{"formula": "H3CO–Si(CH2)–O–Si(O)(O)–F surface dimer (ε = +1%)", "xc": "DFT (PBE)", "strain and steric energy [eV per dimer]": 1.28, "ionisation energy I [eV]": 4.29}
{"formula": "BiOPrSe2", "sg": "P4/nmm, #129", "xc": "r2SCAN+rVV10", "volume per atom [Å3/atom]": 25}
{"formula": "Pt2SnZr", "sg": "Fm-3m, #225", "xc": "DFT (r2SCAN)", "volume per atom [Å3/atom]": 18}
{"formula": "Ag2BeCl4", "sg": "R-3, #148", "xc": "DFT (r2SCAN)", "E_form [eV atom⁻¹]": -1.0}
{"formula": "AsVZr", "sg": "P-62m, #189", "xc": "DFT (r2SCAN)", "mass per unit volume [g cm⁻³]": 7.14, "atomization energy per atom [eV atom⁻¹]": 5.35, "density of states at the Fermi level [per eV per atom]": 0.28}
{"formula": "SnS, doped with 10^19.63 cm⁻³ Na, grown at 700 °C with anion share 1", "xc": "Our DFT code (r2SCAN)", "remark": "in holes, at the solubility limit", "common logarithm of the doping limit per cubic centimetre": 20.74}
{"formula": "30 µm thick 3C-BN layer doped at 2 × 10¹⁵ cm⁻³", "xc": "VASP (mBJ)", "BV [V]": 10500, "electric field for an electron ionisation coefficient of 10⁴ cm⁻¹ [MV/cm]": 7.57, "hole impact ionization threshold energy [eV]": 7.50}
{"formula": "La2PdAu", "sg": "P21/m", "xc": "DFT (r2SCAN)", "total magnetic moment per atom [Bohr magnetons per atom]": 0.0}